Computed values

Compound	System	Method	Largest single-site spin moment (m_max) [Bohr magnetons]	measured
spinel Ni2GeO4	at p = 8 GPa	DFT-HSE06	1.731	Ni2GeO4 (spinel, Fd-3m) at ambient pressure: ordered moment = 2.2 μB (for Ni, neutron diffraction)